Q: What does LDA give for orthorhombic Rh2CdPb2Ge (Fmm2) (remark: doubtful: the cell and its end members may not have kept one structure)?
A: The energy of mixing from Rh2CdPb3 and Rh2CdGe3 in the Fmm2 structure is 56.85 meV/atom.

Task: estimate the GGA-PBE result for monoclinic Rh2CdPbGe2 (Cm) (remark: doubtful: the cell and its end members may not have kept one structure).
Answer: energy of mixing from Rh2CdPb3 and Rh2CdGe3 in the Fmm2 structure 44.82 meV/atom